Task: estimate the r2SCAN result for a Zn atom (bonded to 4 O; 3.73 Å from the defect) at an O vacancy holding two H (charge 0; as two H on metals; the missing O was bonded to 2 Ga and 1 Zn; nearest metals Zn at 1.8 Å, Ga at 2.0 Å, Ga at 2.2 Å, In at 3.6 Å and Zn at 3.7 Å) in a-InGaZnO4 model prepared by cooling at 270 K/ps (remark: such values missed their lab check; a learned potential made the glass; includes a lasting rearrangement of the glass).
Answer: quadrupole coupling C_Q of ⁶⁷Zn 28.3 MHz and field-gradient asymmetry η 0.87